Simulation summary

| Formula | System | Functional | Breaking W–F bond length [Å] | Mayer bond order (MBO) of the W–F bond being broken | Breaking H–N bond length [Å] | Mayer bond order (MBO) of the H–N bond being broken | Interatomic distance R(W-N) of the incipient bond [Å] | Mayer bond order of the incipient W···N bond |
|---|---|---|---|---|---|---|---|---|
| the transition state of the gas-phase protolysis W(NH2)F5 + NH3 → W(NH2)2F4 + HF | singlet path | ωB97X-V | 2.69 | 0.20 | 1.54 | 0.21 | 2.07 | 0.94 |